DFT results

[DD-r2SCAN] cubic ZnS, Cl_S-V_Zn pair, in its lowest form at each charge (remark: not checked against measurements): elastic dipole P at charge -1, Fermi level at the valence band maximum, with Pij = P δij (positive for expansion of the host) = -2.5 eV
[GGA-PBEsol] ZB InP, La_i, in the lowest form on its migration path (remark: a rival form or path lies close; the same calculation in r2SCAN missed its lab check): elastic dipole P at charge +3, Fermi level at the valence band maximum, with Pij = P δij (positive for expansion of the host) = 19.9 eV